pyrochlore Pt2Nd2O7 (temperature: 300, mass of: Pt, mass: 118.7) was studied in Boltzmann equation in r2SCAN, with Pt's mass set to 118.7, where its relative coherence contribution to the lattice thermal conductivity at 300 K (BTE, r2SCAN, one element's mass changed) equals 4.00 %, its r2SCAN BTE 4ph share of heat-carrying phonon scattering at T = 300 K with mass substitution on one element equals 7.0 %, its phonon mean free path at 50% cumulative lattice thermal conductivity at 300 K (BTE, r2SCAN, one element's mass changed) equals 172.8 nm, its a-axis lattice thermal conductivity κ_lat at 300 K with mass substitution on one element (r2SCAN, phonon BTE) equals 13.68 W m-1 K-1, its b-axis lattice thermal conductivity at 300 K (BTE, r2SCAN) with the atomic mass of one element changed equals 13.68 W m-1 K-1 and its κph ∥ c (300 K, phonon BTE, DFT-r2SCAN, modified mass for one element) equals 13.68 W m-1 K-1.

Within Boltzmann equation in r2SCAN+rVV10, with Hg's mass set to 112.4, rhombohedral CdHgTe2 [R3m, #160] (temperature: 300, mass of: Hg, mass: 112.4) is found to have a relative coherence contribution to the lattice thermal conductivity at 300 K (BTE, r2SCAN, one element's mass changed) of 7.00 %, a r2SCAN BTE 4ph share of heat-carrying phonon scattering at T = 300 K with mass substitution on one element of 46.0 %, a phonon mean free path at 50% cumulative lattice thermal conductivity at 300 K (BTE, r2SCAN, one element's mass changed) of 21.9 nm, an a-axis lattice thermal conductivity κ_lat at 300 K with mass substitution on one element (r2SCAN, phonon BTE) of 1.36 W m-1 K-1, a b-axis lattice thermal conductivity at 300 K (BTE, r2SCAN) with the atomic mass of one element changed of 1.36 W m-1 K-1 and a κph ∥ c (300 K, phonon BTE, DFT-r2SCAN, modified mass for one element) of 1.39 W m-1 K-1.

trigonal ZrSrTeO6 [P312, #149] (temperature: 300, grain: 20, mass of: Sr, mass: 24.3) was studied in Boltzmann equation in r2SCAN, with Sr's mass set to 24.3, where its relative coherence contribution to the lattice thermal conductivity at 300 K (BTE, r2SCAN, one element's mass changed) equals 3.89 %, its r2SCAN BTE 4ph share of heat-carrying phonon scattering at T = 300 K with mass substitution on one element equals 4.8 %, its phonon mean free path at 50% cumulative lattice thermal conductivity at 300 K (BTE, r2SCAN, one element's mass changed) equals 30.3 nm, its a-axis lattice thermal conductivity κ_lat at 300 K with mass substitution on one element (r2SCAN, phonon BTE) equals 7.29 W m-1 K-1, its b-axis lattice thermal conductivity at 300 K (BTE, r2SCAN) with the atomic mass of one element changed equals 7.29 W m-1 K-1 and its κph ∥ c (300 K, phonon BTE, DFT-r2SCAN, modified mass for one element) equals 3.68 W m-1 K-1.

Within Boltzmann equation in r2SCAN, with Ga's mass set to 114.8, tetragonal GaMg2CuSe4 [I-42m, #121] (temperature: 300, mass of: Ga, mass: 114.8) is found to have a relative coherence contribution to the lattice thermal conductivity at 300 K (BTE, r2SCAN, one element's mass changed) of 2.00 %, a r2SCAN BTE 4ph share of heat-carrying phonon scattering at T = 300 K with mass substitution on one element of 17.0 %, a phonon mean free path at 50% cumulative lattice thermal conductivity at 300 K (BTE, r2SCAN, one element's mass changed) of 87.1 nm, an a-axis lattice thermal conductivity κ_lat at 300 K with mass substitution on one element (r2SCAN, phonon BTE) of 6.18 W m-1 K-1, a b-axis lattice thermal conductivity at 300 K (BTE, r2SCAN) with the atomic mass of one element changed of 6.18 W m-1 K-1 and a κph ∥ c (300 K, phonon BTE, DFT-r2SCAN, modified mass for one element) of 5.57 W m-1 K-1.

Within Boltzmann equation in r2SCAN, with Mg's mass set to 65.4, MgSnN2 [Pna21] (temperature: 300, mass of: Mg, mass: 65.4) is found to have a relative coherence contribution to the lattice thermal conductivity at 300 K (BTE, r2SCAN, one element's mass changed) of 0.39 %, a r2SCAN BTE 4ph share of heat-carrying phonon scattering at T = 300 K with mass substitution on one element of 3.4 %, a phonon mean free path at 50% cumulative lattice thermal conductivity at 300 K (BTE, r2SCAN, one element's mass changed) of 230.6 nm, an a-axis lattice thermal conductivity κ_lat at 300 K with mass substitution on one element (r2SCAN, phonon BTE) of 48.95 W m-1 K-1, a b-axis lattice thermal conductivity at 300 K (BTE, r2SCAN) with the atomic mass of one element changed of 45.90 W m-1 K-1 and a κph ∥ c (300 K, phonon BTE, DFT-r2SCAN, modified mass for one element) of 54.61 W m-1 K-1.

Within Boltzmann equation in r2SCAN, with O's mass set to 4, cubic ZnBa2TeO6 [Fm-3m, #225] (temperature: 300, mass of: O, mass: 4.0) is found to have a relative coherence contribution to the lattice thermal conductivity at 300 K (BTE, r2SCAN, one element's mass changed) of 5.03 %, a r2SCAN BTE 4ph share of heat-carrying phonon scattering at T = 300 K with mass substitution on one element of 13.5 %, a phonon mean free path at 50% cumulative lattice thermal conductivity at 300 K (BTE, r2SCAN, one element's mass changed) of 15.0 nm, an a-axis lattice thermal conductivity κ_lat at 300 K with mass substitution on one element (r2SCAN, phonon BTE) of 5.52 W m-1 K-1, a b-axis lattice thermal conductivity at 300 K (BTE, r2SCAN) with the atomic mass of one element changed of 5.52 W m-1 K-1 and a κph ∥ c (300 K, phonon BTE, DFT-r2SCAN, modified mass for one element) of 5.52 W m-1 K-1.

monoclinic ZnCu2GeTe2S2 [C2, #5] (temperature: 300, mass of: S, mass: 79.0) was studied in Boltzmann equation in r2SCAN+rVV10, with S's mass set to 79, where its relative coherence contribution to the lattice thermal conductivity at 300 K (BTE, r2SCAN, one element's mass changed) equals 1.57 %, its r2SCAN BTE 4ph share of heat-carrying phonon scattering at T = 300 K with mass substitution on one element equals 11.4 %, its phonon mean free path at 50% cumulative lattice thermal conductivity at 300 K (BTE, r2SCAN, one element's mass changed) equals 118.1 nm, its a-axis lattice thermal conductivity κ_lat at 300 K with mass substitution on one element (r2SCAN, phonon BTE) equals 6.22 W m-1 K-1, its b-axis lattice thermal conductivity at 300 K (BTE, r2SCAN) with the atomic mass of one element changed equals 6.15 W m-1 K-1 and its κph ∥ c (300 K, phonon BTE, DFT-r2SCAN, modified mass for one element) equals 6.34 W m-1 K-1.

Within Boltzmann equation in r2SCAN, with S's mass set to 127.6, Cu2HgSiTe3S [Cm] (temperature: 300, mass of: S, mass: 127.6) is found to have a relative coherence contribution to the lattice thermal conductivity at 300 K (BTE, r2SCAN, one element's mass changed) of 10.59 %, a r2SCAN BTE 4ph share of heat-carrying phonon scattering at T = 300 K with mass substitution on one element of 27.3 %, a phonon mean free path at 50% cumulative lattice thermal conductivity at 300 K (BTE, r2SCAN, one element's mass changed) of 16.7 nm, an a-axis lattice thermal conductivity κ_lat at 300 K with mass substitution on one element (r2SCAN, phonon BTE) of 0.97 W m-1 K-1, a b-axis lattice thermal conductivity at 300 K (BTE, r2SCAN) with the atomic mass of one element changed of 1.04 W m-1 K-1 and a κph ∥ c (300 K, phonon BTE, DFT-r2SCAN, modified mass for one element) of 0.93 W m-1 K-1.